At the LDA level, Ge₂SbScSe₅ in P3m1, no. 156 (remark: without LO-TO splitting) shows an ω_max(Γ) of 271 cm⁻¹.

According to SevenNet-l3i5 (machine-learned potential), CuLiNa₂Se₂ in P6̄m2, no. 187 (remark: without LO-TO splitting) has an ω_max(Γ) of 424 cm⁻¹.